Computed values

We ran DFT (r2SCAN) on the (100) surface of ZnCo2O4 (Fd-3m) (no spin) (remark: may be polar) and found that its γ_surf is 2.2 J m⁻².
When orthorhombic Sc2GeP(010) surface (Cmcm, #63) is calculated with DFT (r2SCAN), the γ_surf is 1.0 J m⁻².
When the (20-1) surface plane of monoclinic hafnium molybdenum antimonide (HfMoSb4) (Cm, #8) is calculated with DFT (LDA), the γ_surf is 0.8 J m⁻².
We ran DFT (r2SCAN) on γ-Ga(001) surface and found that its γ_surf is 0.5 J m⁻². Measurements on Ga (Cmce) find a mean surface energy of 0.767 J/m² (283 to 293 K).
We ran DFT (r2SCAN) on beta-NaFeO2-type MgSiN2(110) surface (remark: may be polar) and found that its γ_surf is 2.4 J m⁻².
We ran r2SCAN+rVV10 on the (11-20) surface plane of hexagonal gallium aluminum selenide (Ga3AlSe4) (P63mc, #186) and found that its γ_surf is 0.8 J m⁻².
When the (310) surface of Sr3Ta4O12 (Im-3m) is calculated with DFT (r2SCAN), the γ_surf is 1.3 J m⁻².
We ran DFT (r2SCAN) on the (100) surface plane of cubic ZrFe3 intermetallic (Pm-3m, #221) and found that its γ_surf is 1.7 J m⁻².
We ran DFT-PBEsol on the (01-15) surface plane of rhombohedral yttrium zirconium nitride (Y2Zr2N3) (R-3m, #166) and found that its γ_surf is 1.3 J m⁻².
When the (110) surface of Co4Zn (I4/m) is calculated with DFT (r2SCAN), the γ_surf is 2.2 J m⁻².
When the (211) surface plane of orthorhombic HfTiIr intermetallic (Imma, #74) is calculated with DFT (r2SCAN), the γ_surf is 2.3 J m⁻².
When the (103) surface plane of tetragonal Mg2Pd3Au intermetallic (P4/mmm, #123) is calculated with DFT (r2SCAN), the γ_surf is 1.3 J m⁻².